First-principles data

Within SevenNet-l3i5 (machine-learned potential), Ag1 Cu5 Sn2 (Amm2) is found to have a lowest q = 0 optical phonon frequency ν_opt (minus sign if imaginary) of 42.90 cm^-1. Within DFT-PBEsol, Ga2 In1 P3 (P3m1) is found to have a calculated energy band gap of 0.94 eV.